According to LDA, Sr3CaPt2Pd (R3m) (remark: doubtful: it includes the strain energy of another functional's geometry) has a formation energy per atom of -0.65 eV per atom. According to r2SCAN+SOC, Mo4C3 (R3m) has a density of states within about 0.2 eV of the Fermi energy of 0.509 states/eV per atom. At the HSE06 level, W substituting for Ta (15-fold site) in Ta7Ni6 (R-3m) (1 in 28) shows a density of states within about 0.4 eV of the Fermi energy of 0.629 states/eV per atom. According to r2SCAN, a (11-20)-oriented surface of Y3GeTe2 (P-3m1) (8.5 Å film) has a ⟨dNN⟩ of 2.905 Å, a distance between the top and bottom atomic planes of the slab of 6.822 Å and a minimum nearest-neighbour distance of 2.761 Å.